First-principles data

According to PBEsol, As(Ti) in Au2Ti [#139] (1-in-9 replacement) has a substitution energy of 2.19 eV.

According to vdW-DF, V(Ge)^{0} (site 3 of 4) in ordered Sn0.125Ge0.75Si0.125 [#38] (32-atom supercell) has a theoretical energy gap between occupied and unoccupied states of 0.000 eV.

At the PBEsol level, RbLi2SbBr6 [R-3] shows a bulk modulus of 13 GPa.

At the PBEsol level, a (0 1 0)-oriented surface of Au9Ti [#12] (8.0 Å thick) shows a workfunction of 5.02 eV.